Computed values

HSE12s predicts that a nanosheet of In3BiSb2Te9 [No. 8] (2 layers) has a calculated bandgap energy of 0.49 eV.

PBEsol gives Al3NiTa2 (10-10) [No. 194] (4.4 Å film) an electronic density of states near the Fermi level (within about 0.2 eV) of 0.913 states/eV per atom.